Computed values

* Si<sub>3</sub>Ge (space group P-4m2) with 4.17% of the Si atoms replaced by Pb (1.5×10²¹ cm⁻³), ordered alloy, periodic neutral dopants, 2Si+2Ge neighbor site, undoped r2SCAN lattice parameters, site sym. mm2, w/o SOC: HSE06 on r2SCAN geometries (remark: not checked against measurements; another form is close in energy, and other methods may prefer it) energy of the conduction valley at 0.33 of the way from Γ to Z relative to the band edge in the undoped host 0.180 eV, shift on doping of the conduction valley located 0.33 of the way from Γ to Z relative to the conduction band minimum -0.017 eV
* Si<sub>3</sub>Ge (P-4m2) doped with tellurium to 1.9×10²⁰ cm⁻³ (0.521% of the silicon sites), ordered alloy, periodic neutral dopants, 2Si+2Ge neighbor site, undoped r2SCAN lattice parameters, site sym. mm2, w/o SOC: LAK on r2SCAN geometries (remark: not checked against measurements; another form is close in energy, and other methods may prefer it) energy of the conduction valley at 0.33 of the way from Γ to Z relative to the band edge in the undoped host 0.156 eV, shift on doping of the conduction valley located 0.33 of the way from Γ to Z relative to the conduction band minimum 0.002 eV
* Si<sub>3</sub>Ge (P-4m2) doped with cadmium to 7.5×10²⁰ cm⁻³ (2.08% of the silicon sites), ordered alloy, periodic neutral dopants, 2Si+2Ge neighbor site, undoped r2SCAN lattice parameters, site sym. mm2, w/o SOC: TASK on r2SCAN geometries (remark: not checked against measurements; another form is close in energy, and other methods may prefer it; its carriers are neither clearly free nor bound) energy of the conduction valley at 0.33 of the way from Γ to Z relative to the band edge in the undoped host 0.254 eV, shift on doping of the conduction valley located 0.33 of the way from Γ to Z relative to the conduction band minimum 0.012 eV